Simulation summary

compound & space group & case & method & remark & result \\
\hline
Ba2TiSnO6 & P4/mmm & +5.4% shear strain between [001] and [110] & PBEsol+U & - & conduction-band effective mass 0.40 m_0 \\
monoclinic ordered Zn0.5Hg0.5S0.5Se0.5 & P2/m, #10 & - & GGA-PBEsol & doubtful: two programs disagree under PBEsol & n(589 nm) 3.479; optical constant k at λ = 589 nm 0.703 \\
MoCd6 & Fm-3m & - & vdW-DF-cx & - & compression modulus 85 GPa \\
hexagonal AlRuZr4C2 & P-6m2, #187 & - & MS1 & - & density of states within about 0.2 eV of the Fermi energy 0.599 states/eV per atom \\
orthorhombic CSi4 & Imm2, #44 & - & LDA & doubtful: the k-mesh, or the interpolation on it, may be too coarse & density of states within about 0.2 eV of the Fermi energy 0.058 states/eV per atom \\
monoclinic ordered Ni2In0.5Ga2.5 & Cm, #8 & - & PET-OMat-S (machine-learned potential) & - & compression modulus 115 GPa \\
tetragonal GaLiRh4Ge2 & P4/mmm, #123 & - & PET-OMat-S (machine-learned potential) & - & mean atomic volume 13.6 Å3/atom \\
monoclinic Zn6Cu2Mg & C2/m, #12 & on the lattice of MgAu2Zn6 & r²SCAN & - & density of states within about 0.2 eV of the Fermi energy 0.291 states/eV per atom \\
monoclinic C2H8MgN2O4S2 & P2_1/c, #14 & - & r²SCAN+rVV10 & - & calculated direct band gap 4.660 eV \\
PtPdSb4 & P4/mmm & - & TM & - & density of states within about 0.2 eV of the Fermi energy 0.312 states/eV per atom \\
Ge5Si5C4 & R3m & at 4 GPa & r²SCAN & - & density of states within about 0.4 eV of the Fermi energy 0.165 states/eV per atom \\
cubic IrLaSi & P2_13, #198 & at 2 GPa & HSE06 & - & density of states within about 0.4 eV of the Fermi energy 0.263 states/eV per atom \\
tetragonal Al2PdIr2MnTi2 & P-4m2, #115 & +2.4% biaxial strain in the (001) plane & r²SCAN+rVV10 & - & density of states within about 0.2 eV of the Fermi energy 0.324 states/eV per atom \\
orthorhombic Ru2BaGe2 & Fddd, #70 & at 4.5 GPa & r²SCAN & - & mean atomic volume 20.7 Å3/atom \\
monoclinic TaHfS2Se2 & C2/m, #12 & - & r²SCAN+D3(BJ) & - & enthalpy of formation -1.36 eV/atom \\
NiAs-type scandium monotelluride & - & - & LAK & - & mean atomic volume 26.8 Å3/atom \\
MnRu2Zn & R-3m & - & GGA-PBEsol & - & density of states within about 0.4 eV of the Fermi energy 1.017 states/eV per atom; max. atomic spin moment ms 2.424 μB \\
CrRh4 & I4/m & - & MACE-MPA-0 (machine-learned potential) & - & modulus of rigidity (Hill average) 140.3 GPa; Young's modulus (Voigt–Reuss–Hill average) 356.5 GPa; elastic stiffness constant C11 418.7 GPa; elastic stiffness constant C12 161.4 GPa; elastic stiffness constant C13 192.1 GPa; elastic stiffness constant C33 399.3 GPa \\
rhombohedral BiSr2I & R-3m, #166 & - & r²SCAN & - & mean atomic volume 41.4 Å3/atom \\
rhombohedral tungsten hexachloride (WCl6) & R-3, #148 & at 3 GPa & rev-vdW-DF2 & doubtful & conduction-band effective mass 1.01 m_0 \\
TaMoCo & P3m1 & - & EAM (force field) & - & lowest optical-branch frequency at the BZ center (negative for an imaginary mode) 39.52 cm^-1 \\
orthorhombic InB3N4 & Amm2, #38 & +1.5% biaxial strain in the (010) plane & GGA-PBEsol & doubtful: two programs disagree under PBEsol & conduction-band effective mass 0.85 m_0 \\
tetragonal BeMg3N2O & P4/mmm, #123 & - & HSE06 & - & compression modulus 138 GPa \\
monoclinic BiPt16Sb & C2/m, #12 & - & GGA-PBEsol & - & unit-cell parameter a 9.328 angstrom; lattice constant b 8.457 angstrom; lattice parameter c 7.950 angstrom; theoretical density 20.20 g/cm3; average nearest-neighbour interatomic distance 2.776 angstrom; conventional unit cell angle β 115.1 degrees \\